Calculated properties

PET-MAD-S 1.6 (machine-learned potential) gives gold replacing iridium (site 2 of 5) in Hf3VIr12 (space group P4/mmm) (sublattice concentration 1/24) an energy of substitution of 1.24 eV.
HSE06 predicts that RbMg4Sb3 (space group R-3m) has a calculated largest Eg near the Fermi energy of 1.190 eV and a calculated gap between the highest occupied and lowest unoccupied levels of 1.190 eV.
PBEsol predicts that Rh4PdAl5 (space group P4/mmm) has a min. optical phonon freq. at Γ (imag. as negative) of 73.53 cm^-1.
r2SCAN predicts that a LuPb2(101) slab (space group I4/mmm) (thickness t = 10.9 Å) has a work function φ of 3.76 eV.
MACE-MPA-0 (machine-learned potential) gives In4GaAs5 (space group I-4) an incompressibility of 54 GPa.
r2SCAN+D3(BJ) gives a neutral aluminum vacancy (site 3 of 4) in In4Al4PAs7 (space group R3m) (48-atom supercell, referenced to the pure elements) (remark: doubtful: it includes the strain energy of another functional's geometry) a defect formation enthalpy ΔHf of 3.92 eV.
HSE06 gives Ag substituting for Fe in L12 Fe3Ga (space group Pm-3m) (1 in 24) (remark: doubtful: the cells may differ in a second way, such as a distortion that only some of them made, so their differences needn't come from the stated change) an energy of substitution of 0.31 eV.
LDA predicts that D019 MoIr3 has a density of states within about 0.4 eV of the Fermi energy of 0.639 states/eV per atom.
HSE06 predicts that V substituting for Cd in CdIn2O4 (space group I41/amd) (1 in 4) (remark: doubtful: the moment doesn't fit the electron count, so bands are partly filled on this k-mesh) has a calculated largest Eg near the Fermi energy of 1.335 eV, a calculated gap between the highest occupied and lowest unoccupied levels of 0.000 eV, a total spin magnetic moment of the cell of 2.5 μB and a largest local magnetic moment (spin contribution) of 1.964 μB.
HSE06 predicts that Ge5Si (space group P-62m) has a calculated Eg of 0.59 eV.
r2SCAN+D4 gives an AcGaF6(11-20) slab (space group R-3m) (thickness t = 3.6 Å) a specific surface energy of 0.60 J m⁻².
PBEsol predicts that zirconium replacing titanium in Ti2Co3Al (space group Cmmm) (sublattice concentration 1/8) has an energy of substitution of 0.65 eV.
PBEsol gives a Ca3SnSe4(110) slab (space group P4/mmm) (thickness t = 8.8 Å) a specific surface energy of 0.41 J m⁻².
r2SCAN predicts that nitrogen replacing phosphorus (site 1 of 4) in Ga5AlP6 (space group Pmm2) (sublattice concentration 1/12) has a cell parameter a of 3.798 Å, a cell length b of 11.42 Å, a c-axis lattice parameter of 5.344 Å, an average nearest-neighbor distance at the 4-coordinate dopant site of 2.021 Å and an atomic volume change ΔΩ/Ω0 of -4.907 %.
HSE06 predicts that a thin (001)-oriented layer of BiF2Cl (slab thickness of about 14 Å, indexed in the ordered cell, F atoms nearest the surface replaced with H) has an ionization potential (IP) of 6.30 eV.
PBEsol gives MoIr5 (space group C2/m) (remark: without LO-TO splitting) a highest phonon wavenumber at q = 0 (without LO–TO splitting) of 201 cm^-1.
HSE06 predicts that a neutral nitrogen interstitial in Nb15In (space group Pm-3m) (periodic cell with 32 atoms) has a density of states within about 0.4 eV of the Fermi energy of 0.833 states/eV per atom.
LDA predicts that a neutral Ge-on-Cd antisite in Ag2CdGeTe4 (space group I-4) (32-atom cell) has a calculated largest Eg near the Fermi energy of 0.290 eV and a calculated gap between the highest occupied and lowest unoccupied levels of 0.000 eV.
PBEsol gives SrCa5Sn10 (space group Amm2) a ΔEf of -0.59 eV/atom.
r2SCAN predicts that a neutral Al vacancy (next to 1 N) in Al3NP2 (space group P63mc) (48-atom cell) (remark: doubtful: the result may have an error that comes from the set-up or the analysis) has a mean outward NN displacement Δr around the defect of 0.198 Å.
HSEsol predicts that As substituting for P (4-fold site) in UCuP2 (space group I4/mmm) (25% As) has a density of states within about 0.4 eV of the Fermi energy of 0.302 states/eV per atom, a spin polarization P close to the Fermi level of 42.40 %, a total spin magnetic moment of the cell of 4.29 μB and a largest local magnetic moment (spin contribution) of 1.923 μB.
LDA gives copper replacing nickel in Sc2RuNi (space group P4/mmm) (sublattice concentration 1/8) a density of states within about 0.4 eV of the Fermi energy of 0.480 states/eV per atom.
r2SCAN-L predicts that Ti3MoC3N (space group R3m) has a density of states within about 0.4 eV of the Fermi energy of 0.372 states/eV per atom.
PBEsol predicts that a neutral sulfur antisite on the palladium site in Pd3Ag2S (space group P4_132) (periodic cell with 24 atoms) has a density of states within about 0.4 eV of the Fermi energy of 0.324 states/eV per atom.